First-principles data

Within HSE06, Cs2AgNpO6 (I4/mmm) (remark: Its Ag is formally divalent, but has no moment here. Opposed spins weren't tried, and may lie lower and have a far wider gap, so this state and its values may be false) is found to have a calculated least direct gap of 1.76 eV, a calculated band gap with spin-orbit coupling of 1.77 eV and a calculated least direct gap with spin-orbit coupling of 1.77 eV.

Within HSE06, the strontium manganese fluoride SrMnF4 (I4/mcm) is found to have a calculated least direct gap of 5.18 eV.